compound	theory	work of separation W_sep [J m-2]	d_min (film–substrate) [Å]	interfacial dipole shift [eV]
Nd2O2Te(103)/Sm2O2Te(103)	r²SCAN+rVV10	1.89	2.29	-0.0827